Calculated properties

compound & theory & remark & result \\
\hline
dissociation of adsorbed Cp into adsorbed cyclo[CCHCHCHCH] and an adsorbed H atom on Mo(111) & rev-vdW-DF2 & this method missed its lab check & intrinsic activation energy of the surface step, from the adsorbed reactant 0.94 eV \\
the reaction Al(N(CH3)2)3F* → Al(N(CH3)2)2F* + N(CH3)2* on Al-terminated RuAl(100) & optB88-vdW//rev-vdW-DF2 & the same calculation in rev-vdW-DF2 missed its lab check & intrinsic activation energy of the surface step, from the adsorbed reactant 0.55 eV \\
cyclo[CH$_2$CH$_2$CH$_2$CH$_2$CHCH]* → cyclo[CH$_2$CH$_2$CH$_2$CHCHCH]* + H* on Si-terminated C54-TiSi$_2$(111) & rev-vdW-DF2 & this method missed its lab check & intrinsic activation energy of the surface step, from the adsorbed reactant 1.05 eV; apparent activation barrier, referenced to the gas-phase reactant 0.21 eV \\
dissociation of adsorbed TiNF$_3$ into adsorbed TiNF$_2$ and F on the N/Ti-terminated TiN(100) surface & optB88-vdW//rev-vdW-DF2 & the same calculation in rev-vdW-DF2 missed its lab check & intrinsic activation energy of the surface step, from the adsorbed reactant 1.41 eV \\
elementary step RuH(PF$_2$)$_2$(PF$_3$)* + * → RuH(PF$_2$)(PF$_3$)* + PF$_2$* on Ru(0001) & optB88-vdW//rev-vdW-DF2 & the same calculation in rev-vdW-DF2 missed its lab check; an earlier saddle may be higher & intrinsic activation energy of the surface step, from the adsorbed reactant 0.50 eV \\
reaction CpH* → (Cp)* + H* on Si-terminated MnP-type RhSi(011) (axes b < a < c) & r2SCAN+rVV10//rev-vdW-DF2 & the same calculation in rev-vdW-DF2 missed its lab check & intrinsic activation energy of the surface step, from the adsorbed reactant 1.15 eV; apparent activation barrier, referenced to the gas-phase reactant -0.86 eV \\
the reaction CH3CH* → CH3C* + H* on Si-terminated Mo5Si3(110) & r2SCAN+rVV10//rev-vdW-DF2 & the same calculation in rev-vdW-DF2 missed its lab check & intrinsic activation energy of the surface step, from the adsorbed reactant 0.58 eV \\
N(CH$_3$)$_3$ transfer from adsorbed AlH$_2$(N(CH$_3$)$_3$) to the Cu(111) surface (leaving adsorbed AlH$_2$) & r2SCAN+rVV10//rev-vdW-DF2 & the same calculation in rev-vdW-DF2 missed its lab check & intrinsic activation energy of the surface step, from the adsorbed reactant 0.84 eV \\